{"formula": "In3Sn", "sg": "Pm-3m", "case": "(111) surface, 13.6 Å film", "xc": "LDA", "work function φ [eV]": 4.2}
{"formula": "CuMgP2O7", "sg": "C2/c", "xc": "B1WC", "magnetization M [μ_B/atom]": 0.1}
{"formula": "orthorhombic Li₉Sb₂As", "sg": "Immm", "xc": "r²SCAN", "density ρ [g/cm^3]": 3.194, "mean nearest-neighbour (NN) spacing [Å]": 2.694, "a [Å]": 4.543, "length of lattice vector b [Å]": 6.389, "c [Å]": 13.65, "average nearest-neighbor distance around Sb (CN = 8) [Å]": 2.846}
{"formula": "rhombohedral TlO₃Cl(112̄0) slab", "sg": "R3m", "case": "8.9 Å thin film", "xc": "HSE06", "E_vac − E_CBM [eV]": 2.0}
{"formula": "La2Y2AlGa3", "sg": "P-4m2", "xc": "PET-OMAD-S (machine-learned potential)", "volume [Å^3/atom]": 24}
{"formula": "monoclinic AgAsO₃(110) slab", "sg": "C2/m", "case": "16.3 Å thin film", "xc": "HSE06", "calculated E_g [eV]": 2.2}
{"formula": "orthorhombic ordered BaS₀.₂Se₀.₈(100) slab", "sg": "Immm", "case": "6.9 Å thin film", "xc": "MACE-MPA-0 (machine-learned potential)", "surface energy σ [J/m^2]": 0.7}
{"formula": "tetragonal Ba₃PbCa₄Te₈ (barium lead calcium telluride)", "sg": "I4/mmm", "xc": "PBEsol", "electron effective mass [m0]": 0.38}
{"formula": "hexagonal Sc₃NiAl₃Si₂ (scandium nickel aluminum silicide)", "sg": "P6̄2m", "case": "(101̄0) facet, 11.3 Å thin film", "xc": "r²SCAN", "mean nearest-neighbour (NN) spacing [Å]": 2.577, "z_max − z_min of the slab's atomic positions [Å]": 10.13, "minimum interatomic distance [Å]": 2.481}
{"formula": "BeZnSe2", "case": "(010) film, about 8 Å thick ({110} on the underlying cubic axes), with Te for the outermost Se", "xc": "HSE06", "calculated direct gap E_g,dir [eV]": 2.083}
{"formula": "triclinic SnPb₂O₄ (tin lead oxide)", "sg": "P1", "xc": "r2SCAN+rVV10", "calculated E_g [eV]": 2.3}
{"formula": "tetragonal intermetallic PdAuSn", "sg": "I4mm", "xc": "HSE06", "remark": "doubtful: it includes the strain energy of another functional's geometry", "formation enthalpy [eV per atom]": -0.4}
{"formula": "tetragonal AgSO₄", "sg": "I4̄", "xc": "r²SCAN", "a [Å]": 5.892, "c [Å]": 4.683, "density ρ [g/cm^3]": 4.165, "mean nearest-neighbour (NN) spacing [Å]": 1.600, "minimum interatomic distance [Å]": 1.483}
{"formula": "CsPdTe", "sg": "C2/m", "xc": "SevenNet-0 (machine-learned potential)", "volume [Å^3/atom]": 37}
{"formula": "tetragonal LiHg₂AlSe₄ (lithium mercury aluminum selenide)", "sg": "I4̄", "case": "Alᵢ⁰, 40-atom cell, μ_i = μ_i(pure element)", "xc": "TM", "remark": "doubtful: it includes the strain energy of another functional's geometry", "E_f [eV]": 1.3}
{"formula": "NbMo2Si6", "sg": "C222", "case": "neutral Si vacancy (next to 4 Mo, 1 Nb and 5 Si), 36-atom cell", "xc": "r2SCAN+D3(BJ)", "DOS near E_F (about ±0.4 eV) [states/eV per atom]": 0.345}